Sn4AsI3Br2 in C2/m, No. 12 | HSE06 | average volume per atom 37.2 Å3/atom
Cd2MnI6 in P-31m, No. 162 | r²SCAN+SOC | maximum local spin moment 4.478 μ_B | highest atom-resolved orbital moment mL in absolute value 0.015 μ_B